DFT results

compound; symmetry; functional; electron band mass [m_0]
AsCrO₅Sr; No. 15; r²SCAN+U; 2.00
FeS₆Ti₃; No. 163; HSE06 hybrid DFT; 1.10
Ba₆O₈Th; No. 225; r2SCAN meta-GGA; 0.74
C19H16AuClN2; Cc; r²SCAN+rVV10; 6.20
Li3ScTi2S6; P-1; r2SCAN meta-GGA; 1.20
CaSn2Se3; P-3m1; r²SCAN+rVV10; 0.22
Ca₃S₇Sn₂; No. 46; r²SCAN+rVV10; 2.40
LaS₃Y; No. 11; r2SCAN meta-GGA; 0.52